With HSE, we obtain for orthorhombic Co1 Cu1 Fe1 Sn2 in Pmma (remark: doubtful) a cell volume per atom of 17 Å3/atom.
Calculations on a neutral O vacancy defect (site 1 of 2) in monoclinic Cl1 Cu1 H3 O3 Zn1 in P2₁/m (supercell size: 36 atoms, reference: pure elements) with r²SCAN yield a formation energy of 3.1 eV.
With MS1, we obtain for orthorhombic Al1 Fe2 Mn1 Nb2 in Cmcm a DOS near E_F (about ±0.4 eV) of 0.725 states/eV per atom, a spin polarization near E_F of 17.04 % and a largest atomic spin magnetic moment of 2.146 μ_B.
Calculations on monoclinic Al2 Pt8 Rh1 in C2/m with GGA-PBEsol yield a B_0 of 255 GPa.
Calculations on a (1 1 0)-oriented orthorhombic Cu3 In1 O2 surface in Cmce (9.2 Å thick) with SevenNet-l3i5 (machine-learned potential) yield a surface energy σ of 0.5 J m⁻².
With RS-DDH, we obtain for a Zn dopant on a Ni site in CdI2-type nickel dioxide (5.56% Zn doping) (remark: doubtful) a calculated maximum bandgap in the neighbourhood of the Fermi energy of 0.981 eV.
With optB88-vdW, we obtain for In substituting for Zr (15-fold site) in Mn5Si3-type Zr5Si3 in P63/mcm (1 in 20) a DOS near E_F (about ±0.4 eV) of 0.566 states/eV per atom.
With HSE, we obtain for a (0001)-oriented rhombohedral Ag2 Cl6 Zr1 surface in R3̄ (17.5 Å thick) a calculated band-gap energy of 3.9 eV.